1. orthorhombic Li₂NiO₂ [Immm]: r²SCAN+U electronic permittivity 4.08, ionic permittivity 3.84, refractive index 2.02, birefringence 0.304, reflectance below the gap 0.114, electronic polarisability 5.58 Å³ per formula unit
2. MgBeSi2P4 [I-4], holes: HSE06 + SOC Seebeck coefficient at 900 K (doping 1e+18 per cm³) 759 μV/K, Seebeck coefficient at 900 K (doping 1e+19 per cm³) 560 μV/K, Seebeck coefficient at 900 K (doping 1e+20 per cm³) 364 μV/K, Seebeck coefficient at 900 K (doping 1e+21 per cm³) 180 μV/K
3. Co2FeGa [Fm-3m]: r²SCAN rms displacement along one axis at 298 K (Co) 0.060 Å, rms displacement along one axis at 298 K (Fe) 0.059 Å, rms displacement along one axis at 298 K (Ga) 0.063 Å
4. orthorhombic SrLaAuO₃ [Cmcm], holes: r²SCAN + SOC Seebeck coefficient at 300 K (doping 1e+18 per cm³) 659 μV/K, Seebeck coefficient at 300 K (doping 1e+19 per cm³) 461 μV/K, Seebeck coefficient at 300 K (doping 1e+20 per cm³) 270 μV/K, Seebeck coefficient at 300 K (doping 1e+21 per cm³) 110 μV/K
5. triclinic BaGeB₂Se₆ [P1]: r²SCAN (remark: signs depend on the cell's orientation) piezoelectric stress coefficient (e31) 0.07 C/m², piezoelectric stress coefficient (e32) 0.10 C/m², piezoelectric stress coefficient (e33) 0.61 C/m², piezoelectric stress coefficient (e34) 0.05 C/m², piezoelectric stress coefficient (e35) 0.22 C/m², piezoelectric stress coefficient (e36) 0.15 C/m²
6. monoclinic Cd₂Zn₂TeSe₃ [C2], holes: HSE06 + SOC Seebeck coefficient at 300 K (doping 1e+18 per cm³) 457 μV/K, Seebeck coefficient at 300 K (doping 1e+19 per cm³) 271 μV/K, Seebeck coefficient at 300 K (doping 1e+20 per cm³) 123 μV/K, Seebeck coefficient at 300 K (doping 1e+21 per cm³) 39 μV/K
7. monoclinic IrSiTe [P2₁/c], evaluated at temperature T = 300 K: r²SCAN lattice thermal conductivity within one 100 nm grain (a) 9.8 W/(m K), lattice thermal conductivity within one 100 nm grain (b) 13 W/(m K), lattice thermal conductivity within one 100 nm grain (c) 11 W/(m K)
8. hexagonal BaSi₄O₉ [P-6c2]: r²SCAN rms displacement along one axis (O, 0 K) 5.5 pm, rms displacement along one axis (O, 300 K) 8.4 pm, rms displacement along one axis (Si, 0 K) 3.9 pm, rms displacement along one axis (Si, 300 K) 5.9 pm, rms displacement along one axis (Ba, 0 K) 3.9 pm, rms displacement along one axis (Ba, 300 K) 9.4 pm